formula & space group & case & method & remark & result \\
\hline
tetragonal Ti$_{2}$Ir & I4/mmm & (100) surface plane, thickness t = 7.6 Å & PET-OMat-S (machine-learned potential) & - & surface energy σ 2.51 J/m2 \\
Ni & Fm-3m & (111) surface, 18.0 Å film & DFT (LDA) & - & density of electronic states g(E) within roughly 0.2 eV on either side of the Fermi level 1.752 states/eV per atom; spin polarization near E$_{F}$ -79.98 %; max. atomic spin moment m$_{s}$ 0.687 Bohr magnetons \\
monoclinic ordered FrCl$_{0.4}$I$_{0.6}$ & C2/m & - & hybrid DFT (HSE06) & - & enthalpy of formation -1.79 eV atom⁻¹ \\
tetragonal TaTe$_{4}$ & P4/mcc & - & DFT-PBEsol & - & enthalpy of formation -0.27 eV atom⁻¹ \\
monoclinic GaAl$_{3}$N$_{2}$P$_{2}$ & Cm & C$_{N}$ defect (next to 3 Al and 1 Ga), 1 of 8 replaced & rSCAN & doubtful: it includes the strain energy of another functional's geometry & substitutional energy 1.97 eV \\
PtInF6 & C2/m & Zn substituting for In, 1 in 4 & HSE06+D3(BJ) & doubtful: the cell isn't fully relaxed & density of electronic states g(E) within roughly 0.4 eV on either side of the Fermi level 0.171 states/eV per atom \\
monoclinic Ga$_{2}$B$_{5}$N$_{6}$As & Cm & V$_{N}^{0}$ defect (site 5 of 6), vs. pure elements, 42 atoms/cell & PET-OMAD-S+D3(BJ) (machine-learned potential) & - & formation energy E$_{f}$ 2.57 eV \\
tetragonal Sr$_{2}$Au$_{4}$Al$_{3}$Ge & P$\bar{4}$m2 & Al$_{Ge}^{0}$ defect, supercell size: 40 atoms & DFT (r2SCAN) & - & mean outward relaxation of the nearest neighbours around the defect -0.042 angstrom; largest displacement magnitude among host-lattice atoms 0.062 angstrom \\
Mg3CdZn3O7 & Cm & neutral Mg vacancy (site 3 of 3), 28-atom cell, from the pure elements & DFT (r2SCAN) & - & formation energy E$_{f}$ 8.65 eV \\
monoclinic Tl$_{2}$Se$_{3}$ & C2/c & - & DFT-PBEsol & - & enthalpy of formation -0.19 eV atom⁻¹ \\
orthorhombic CdPbAsSb & I2$_{1}$2$_{1}$2$_{1}$ & - & hybrid DFT (HSE06) & - & calculated band gap E$_{g}$ 0.00 eV \\
CaZnSiGeN4 & I-4 & - & hybrid DFT (HSE06) & - & CBM effective mass 0.29 mₑ \\
tetragonal Ta$_{2}$NbSb & P4$_{2}$/mmc & Cr$_{Nb}$ defect, 1 of 8 replaced & DFT-PBEsol & - & substitutional energy 0.96 eV \\
tetragonal CaCoNiGe$_{2}$ & I$\bar{4}$m2 & - & DFT-PBEsol & - & elastic stiffness constant C$_{13}$ 79.45 GPa; elastic stiffness constant C$_{33}$ 160.1 GPa; elastic stiffness constant C$_{44}$ 62.87 GPa; max. atomic spin moment m$_{s}$ 0.545 Bohr magnetons; Poisson's ratio (Voigt–Reuss–Hill average) 0.277; v$_{L}$ (polycrystal) 5.196 km s⁻¹ \\
tetragonal Tl$_{2}$PdBr$_{4}$ & P4/mmm & Br$_{Tl}^{0}$ defect, supercell size: 28 atoms & DFT (r2SCAN) & - & mean outward relaxation of the nearest neighbours around the defect 0.106 angstrom; largest displacement magnitude among host-lattice atoms 0.122 angstrom \\
orthorhombic Cd$_{3}$Zn$_{2}$Se$_{4}$Te & Imm2 & V$_{Se}^{0}$ defect (next to 3 Cd and 1 Zn), vs. pure elements, 30 atoms/cell & hybrid DFT (HSE06) & doubtful: it includes the strain energy of another functional's geometry & formation energy E$_{f}$ 2.88 eV \\